Calculated properties

At the DFT (PBE) level, monoclinic Hg4GeS6 in Cc (+1.5% biaxial strain parallel to (001)) shows a total energy per atom referenced to zero strain of 1.811 meV/atom and a mean in-plane stress σ_∥ (positive = tensile) of 0.825 GPa.

At the PBE+U level, monoclinic AgCoV3O8 in Cm shows a mean atomic volume of 11 Å^3/atom.

At the GFN1-xTB (tight binding) level, trigonal NbWSSe3 in P3m1 shows a mean atomic volume of 18 Å^3/atom.

According to PBE+D3(BJ), monoclinic AuGaCl4 in C2/m (P = 2 GPa) has a mean atomic volume of 22 Å^3/atom.